amorphous InGaZnO4 (cooled at 3 K/ps), In atom (neighbours O at 2.11, 2.14, 2.16, 2.23, 2.24 and 2.42 Å; nearest metal In at 3.13 Å; 4.88 Å from the defect) at an O vacancy (charge +1; the missing O was bonded to 2 In and 1 Ga; nearest metals In at 2.0 Å, Ga at 2.0 Å, In at 2.1 Å, Ga at 3.3 Å and Zn at 3.5 Å) by HSE06 on r2SCAN geometries (remark: not checked against measurements; a learned potential made the glass; it may ionize in a larger cell; this method's Ga and In couplings were 30 to 70% too small in two measured radicals; the isotropic part lacks core polarization; this form is never the stable one in HSE06) → a_iso(¹¹⁵In) 62.9 MHz, ¹¹⁵In hyperfine interaction along the principal axis of weakest coupling 62.4 MHz, intermediate-magnitude principal value of the ¹¹⁵In hyperfine tensor 62.5 MHz, A_max(¹¹⁵In) (hyperfine principal value of largest magnitude) 63.7 MHz